Computed values

| Crystal | Symmetry | System | Functional | Result |
|---|---|---|---|---|
| calcium-ferrite-type CaCo₂O₄ | - | -1% axial strain in the [100] direction | r²SCAN | longest distance from Ca to its first shell of neighbours 2.397 Å; mean transverse strain 0.226 % |
| anhydrite (CaSO₄) | - | (100) in-plane biaxial strain of +1% | GGA-PBEsol | longest distance from Ca to its first shell of neighbours 2.565 Å; strain normal to the (100) plane -0.350 % |
| orthorhombic BaCaCu₂O₄ | No. 38 | at p = 8 GPa | GGA-PBE | longest distance from Ca to its first shell of neighbours 2.648 Å; change in volume -8.275 % |
| orthorhombic CaZn₂Cu₃ | No. 65 | +1.5% axial strain in the [100] direction | r²SCAN | longest distance from Ca to its first shell of neighbours 3.339 Å; mean transverse strain -0.410 % |
| CaCoSi₂O₆ pyroxene | - | -2% axial strain in the [010] direction | GGA-PBEsol | longest distance from Ca to its first shell of neighbours 2.647 Å; mean transverse strain 0.536 % |
| orthorhombic CaCuOS | No. 47 | - | GGA-PBE | longest distance from Ca to its first shell of neighbours 2.898 Å |
| monoclinic CaZrPd₄P₄ | No. 12 | (100) in-plane biaxial strain of +0.5% | r²SCAN | longest distance from Ca to its first shell of neighbours 3.209 Å; strain normal to the (100) plane -0.572 % |
| orthorhombic Ca₃Mn₂O₇ | No. 63 | - | GGA-PBE | longest distance from Ca to its first shell of neighbours 2.697 Å |
| monoclinic Ca₂Ag₃Ga₃ | No. 6 | (010) in-plane biaxial strain of -1.5% | GGA-PBE | longest distance from Ca to its first shell of neighbours 3.904 Å; strain normal to the (010) plane 1.170 % |
| orthorhombic Ca₂Si | - | - | GGA-PBEsol | longest distance from Ca to its first shell of neighbours 3.210 Å |
| orthorhombic Ca₃SiO | No. 74 | (001) in-plane biaxial strain of +1% | GGA-PBE | longest distance from Ca to its first shell of neighbours 2.403 Å; strain normal to the (001) plane -0.482 % |